Simulation summary

When the (112) surface of Ta4Re3Pd intermetallic [P4/mmm, No. 123] is calculated with DFT (r2SCAN), the surface energy is 2.79 J/m2.
When the (011) surface of Ga17O21N3 [Cm] is calculated with r²SCAN+rVV10 (remark: may be polar), the surface energy is 1.67 J/m2.
We ran DFT (r2SCAN) on the (100) surface of Mn6Pd7Ge5 (manganese palladium germanide) [Imm2, No. 44] and found that its surface energy is 1.30 J/m2.
When the (130) surface of Sr2VSbO6 [Cmc21] is calculated with DFT (r2SCAN), the surface energy is 0.45 J/m2.
When the (011) surface of HgZn4BeTe6 (mercury zinc beryllium telluride) [C222, No. 21] is calculated with r²SCAN+rVV10, the surface energy is 0.42 J/m2.
We ran DFT (r2SCAN) on the (01-15) surface of Sc2TiTa2N5 (scandium titanium tantalum nitride) [R-3m, No. 166] and found that its surface energy is 2.00 J/m2.
We ran DFT (r2SCAN) on the (113) surface of Zr2GaSi3 (zirconium gallium silicide) [Pmma, No. 51] and found that its surface energy is 1.64 J/m2.
When the (201) surface of ZrNi4As2 (zirconium nickel arsenide) [P42/mnm, No. 136] is calculated with DFT (r2SCAN), the surface energy is 1.63 J/m2.
When the (101) surface of WIr intermetallic [P4/mmm, No. 123] is calculated with DFT (r2SCAN), the surface energy is 2.92 J/m2.
We ran DFT (r2SCAN) on the (100) surface of HgIn2S4 (mercury indium sulfide) [Fd-3m, No. 227] and found that its surface energy is 0.42 J/m2.
When the (010) surface of Ca7Mn8Si17O48 [P1, No. 1] is calculated with r²SCAN+U (remark: may be polar), the surface energy is 1.01 J/m2.
When the (10-13) surface of ZrPd3 intermetallic [P63/mmc, No. 194] is calculated with DFT (r2SCAN), the surface energy is 1.86 J/m2.
We ran DFT (r2SCAN) on the (010) surface of ordered In0.5Al0.5F2 [Pnma, No. 62] and found that its surface energy is 0.14 J/m2.
We ran DFT (r2SCAN) on the (10-10) surface of ThTc3B2 (thorium technetium boride) [P6/mmm, No. 191] and found that its surface energy is 2.18 J/m2.
We ran r²SCAN+rVV10 on the (102) surface of Ag2MgGeTe4 [I-42m, No. 121] and found that its surface energy is 0.41 J/m2.
When the (110) surface of RePt8 intermetallic [I4/mmm, No. 139] is calculated with DFT (r2SCAN), the surface energy is 1.79 J/m2.
When the (211) surface of AgMg2InS4 [I-42m] is calculated with r²SCAN+rVV10, the surface energy is 0.81 J/m2.
We ran r²SCAN+rVV10 on the (111) surface of orthorhombic CsPbBr3 and found that its surface energy is 0.26 J/m2.
When the (100) surface of Ag3TaTe2Se2 [F-43m] is calculated with r²SCAN+rVV10, the surface energy is 0.38 J/m2.
When the (0001) surface of La2Ni2Se (lanthanum nickel selenide) [P63/mmc, No. 194] is calculated with DFT (r2SCAN), the surface energy is 1.02 J/m2.
When the (311) surface of Sc2C [Fd-3m] is calculated with DFT (r2SCAN), the surface energy is 1.65 J/m2.
We ran DFT (r2SCAN) on the (201) surface of YHf2Re6 intermetallic [Cmcm, No. 63] and found that its surface energy is 2.92 J/m2.
When the (110) surface of stannite CuZn2InSe4 is calculated with DFT (r2SCAN), the surface energy is 0.42 J/m2.
When the (21-31) surface of BeB2O4 [R-3, No. 148] is calculated with DFT (r2SCAN), the surface energy is 1.52 J/m2.
When the (311) surface of HfGe53 (hafnium germanide) [F-43m, No. 216] is calculated with DFT (r2SCAN) (remark: may be polar), the surface energy is 1.15 J/m2.
We ran DFT (r2SCAN) on the (101) surface of orthorhombic perovskite NaPaO3 and found that its surface energy is 1.06 J/m2.
When the (201) surface of V5Mn2Ru intermetallic [P4/mmm, No. 123] is calculated with DFT (r2SCAN), the surface energy is 2.90 J/m2.
We ran DFT (r2SCAN) on the (31-1) surface of TaMo5N9 [Cm] and found that its surface energy is 2.23 J/m2.
We ran DFT (r2SCAN) on the (-121) surface of La4Sc4PS10Cl [P1] and found that its surface energy is 0.73 J/m2.
We ran r²SCAN+rVV10 on the (20-21) surface of SbTe3 [P-3m1, No. 164] and found that its surface energy is 0.30 J/m2.
When the (100) surface of Hf7RuO16 (hafnium ruthenium oxide) [P1, No. 1] is calculated with DFT (r2SCAN) (remark: may be polar), the surface energy is 1.40 J/m2.
We ran DFT (r2SCAN) on the (001) surface of β-Zn(OH)Cl and found that its surface energy is 0.13 J/m2.